DFT-r2SCAN predicts that Ag2ZnSiTeS3 (Cm) has a calculated density of 4.87 g/cm^3, an energy relative to competing phases of 104 meV atom⁻¹ and a cohesive energy of 3.34 eV atom⁻¹.
DFT-r2SCAN gives Ba₃Al₁₀TiO₂₀ (C2/m, #12) a calculated density of 4.14 g/cm^3, an energy relative to competing phases of 9 meV atom⁻¹ and a cohesive energy of 6.37 eV atom⁻¹.
r²SCAN+U predicts that BaCo₂(AsO₄)₂ (P3̄, #147) has a calculated density of 4.06 g/cm^3 and an energy relative to competing phases of 52 meV atom⁻¹.
DFT-r2SCAN gives TiSn4O10 (P-1) a calculated density of 6.43 g/cm^3, an energy relative to competing phases of 21 meV atom⁻¹ and a cohesive energy of 5.21 eV atom⁻¹.
DFT-r2SCAN gives CeCdIn (P-3m1) a calculated density of 7.38 g/cm^3, an energy relative to competing phases of -11 meV atom⁻¹, a cohesive energy of 2.99 eV atom⁻¹ and a total DOS at the Fermi energy of 0.11 per eV per atom.
DFT-PBEsol predicts that HfIn₄C₄ (P3̄m1, #164) has a calculated density of 8.17 g/cm^3, an energy relative to competing phases of 874 meV atom⁻¹ and a total DOS at the Fermi energy of 0.13 per eV per atom.
DFT-r2SCAN predicts that CaCuAs (P6₃/mmc, #194) has a calculated density of 4.99 g/cm^3, an energy relative to competing phases of -92 meV atom⁻¹ and a cohesive energy of 3.90 eV atom⁻¹.
DFT-HSE06 predicts that Hf₆PtC₄ (Cmcm, #63) has a calculated density of 13.58 g/cm^3 and an energy relative to competing phases of 6 meV atom⁻¹.
DFT-r2SCAN predicts that Cu2HgSiSe2S2 (C2) has a calculated density of 5.77 g/cm^3, an energy relative to competing phases of 21 meV atom⁻¹ and a cohesive energy of 3.41 eV atom⁻¹.
DFT-r2SCAN gives trigonal LaSc₃(BO₃)₄ a calculated density of 3.80 g/cm^3, an energy relative to competing phases of -6 meV atom⁻¹ and a cohesive energy of 7.01 eV atom⁻¹. As measured, LaSc3(BO3)4 (monoclinic, C2/c) has a density of 3.8 g/cm³ (single crystal, undoped).
r²SCAN+rVV10 gives GaGeS₃ (P3̄1m, #162) a calculated density of 3.84 g/cm^3, an energy relative to competing phases of 100 meV atom⁻¹ and a cohesive energy of 3.75 eV atom⁻¹.
DFT-r2SCAN predicts that NaBa₃Ti₅Ta₃O₂₁ (Cmc2₁, #36) has a calculated density of 6.08 g/cm^3, an energy relative to competing phases of 26 meV atom⁻¹ and a cohesive energy of 6.72 eV atom⁻¹.
DFT-r2SCAN predicts that cubic Sc₃In has a calculated density of 4.48 g/cm^3, an energy relative to competing phases of 17 meV atom⁻¹, a cohesive energy of 3.98 eV atom⁻¹ and a total DOS at the Fermi energy of 0.60 per eV per atom. As measured, Sc3In (hexagonal, P63/mmc) has a density of 4.38 g/cm³.
r²SCAN+U gives pseudobrookite Sc₂TiO₅ a calculated density of 3.61 g/cm^3 and an energy relative to competing phases of 7 meV atom⁻¹.
DFT-r2SCAN gives Yb₂(CN₂)₃ (R3̄c, #167) a calculated density of 4.56 g/cm^3, an energy relative to competing phases of -36 meV atom⁻¹ and a cohesive energy of 5.80 eV atom⁻¹.
DFT-r2SCAN predicts that Au₂HgGa₂ (P6₃/mmc, #194) has a calculated density of 11.89 g/cm^3, an energy relative to competing phases of 43 meV atom⁻¹, a cohesive energy of 2.73 eV atom⁻¹ and a total DOS at the Fermi energy of 0.32 per eV per atom.
DFT-r2SCAN gives Li₅Tl₂ (R3̄m, #166) a calculated density of 5.67 g/cm^3, an energy relative to competing phases of -3 meV atom⁻¹, a cohesive energy of 1.99 eV atom⁻¹ and a total DOS at the Fermi energy of 0.33 per eV per atom.
DFT-PBEsol predicts that CaAl₂O₄ (P2₁/c, #14) has a calculated density of 3.02 g/cm^3 and an energy relative to competing phases of 42 meV atom⁻¹. Experimentally, it has a density of 2.98 g/cm³.
r²SCAN+rVV10 predicts that Cd₅SeS₄ (P6₃mc, #186) (non-spin-polarized) has a calculated density of 4.97 g/cm^3 and a cohesive energy of 2.94 eV atom⁻¹.
r²SCAN+rVV10 predicts that Y₂Te (I4/mmm, #139) has a calculated density of 6.19 g/cm^3, an energy relative to competing phases of 76 meV atom⁻¹, a cohesive energy of 4.73 eV atom⁻¹ and a total DOS at the Fermi energy of 0.55 per eV per atom.
DFT-r2SCAN predicts that Cd₂SnGeAs₄ (I4̄, #82) has a calculated density of 5.54 g/cm^3, an energy relative to competing phases of 3 meV atom⁻¹, a cohesive energy of 2.76 eV atom⁻¹ and a total DOS at the Fermi energy of 0.00 per eV per atom.
r²SCAN+U predicts that ZnNiSi2O6 (C2/c) has a calculated density of 4.26 g/cm^3 and an energy relative to competing phases of 11 meV atom⁻¹.
r²SCAN+D4 predicts that Ge₂Se (Cmcm, #63) has a calculated density of 5.00 g/cm^3, an energy relative to competing phases of 40 meV atom⁻¹ and a total DOS at the Fermi energy of 0.021 per eV per atom.
DFT-r2SCAN gives B8 BaO a calculated density of 6.20 g/cm^3, an energy relative to competing phases of 15 meV atom⁻¹ and a cohesive energy of 5.18 eV atom⁻¹. Experiment gives BaO (Fm-3m) a cohesive energy of 241 kcal/mol (298 K). Experiment gives BaO (rock salt, Fm-3m) a density of 5.992 g/cm³ (298 K, X-ray density).
DFT-r2SCAN predicts that BaZnAsF (P4/nmm) has a calculated density of 5.75 g/cm^3, an energy relative to competing phases of -25 meV atom⁻¹ and a cohesive energy of 3.93 eV atom⁻¹.
DFT-r2SCAN gives Rb₄RuO₅ (C2, #5) a calculated density of 4.26 g/cm^3, an energy relative to competing phases of 21 meV atom⁻¹ and a cohesive energy of 3.79 eV atom⁻¹.
DFT-r2SCAN gives Sc₃Bi₂Se (P3̄m1, #164) a calculated density of 7.07 g/cm^3, an energy relative to competing phases of 45 meV atom⁻¹, a cohesive energy of 4.33 eV atom⁻¹ and a total DOS at the Fermi energy of 0.35 per eV per atom.
r²SCAN+rVV10 predicts that Th2Se3 (Pnma) has a calculated density of 8.91 g/cm^3, an energy relative to competing phases of -7 meV atom⁻¹, a cohesive energy of 6.14 eV atom⁻¹ and a total DOS at the Fermi energy of 0.46 per eV per atom.
DFT-r2SCAN predicts that Ba3Lu2O5Te (P4/mmm) has a calculated density of 7.18 g/cm^3, an energy relative to competing phases of -5 meV atom⁻¹ and a cohesive energy of 6.03 eV atom⁻¹.
DFT-r2SCAN predicts that spinel ZnCr₂O₄ has a calculated density of 5.39 g/cm^3, an energy relative to competing phases of -58 meV atom⁻¹ and a cohesive energy of 5.11 eV atom⁻¹. Measurements on it find a density of 5.367 g/cm³.
DFT-r2SCAN predicts that brownmillerite Sr2In2O5 (Ima2) has a calculated density of 5.73 g/cm^3, an energy relative to competing phases of 46 meV atom⁻¹ and a cohesive energy of 4.87 eV atom⁻¹.
DFT-r2SCAN gives Ra3Sc4O9 (R-3m) a calculated density of 7.00 g/cm^3, an energy relative to competing phases of -22 meV atom⁻¹ and a cohesive energy of 6.32 eV atom⁻¹.